DFT results

r²SCAN ΔSCF on r²SCAN+rVV10 geometries gives a Mg atom (bonded to 5 C, and to 2 O of the surface) of intact adsorbed MgCp2 on hydroxylated m-ZrO2(-111) slab with 4.5 bridge-bonded OH per nm² of surface (coverage = 0.75/nm2) (remark: not checked against measurements; partly dissociated, with a bond stretched by over 18%; a bond of the surface opens) a Mg 2p3/2 XPS shift relative to Mg bonded to 10 C in magnesocene vapor of -1.80 eV, an initial-state part of the Mg 2p3/2 shift (relative to Mg bonded to 10 C in gaseous MgCp2) of -0.69 eV and a final-state (screening) part of the Mg 2p3/2 shift (relative to Mg bonded to 10 C in gaseous MgCp2) of -1.11 eV.
RPBE ΔSCF on r²SCAN+rVV10 geometries predicts that a Mg atom (bonded to 2 C, and to 4 W of the surface) of intact adsorbed MgCp2 on clean W(110) (coverage = 0.88/nm2) (remark: not checked against measurements; partly dissociated, with a bond stretched by over 18%) has a core-level Mg 2p3/2 binding-energy shift (relative to Mg bonded to 10 C in gaseous MgCp2, after adding the adsorbate-free surface's work function) of -2.06 eV.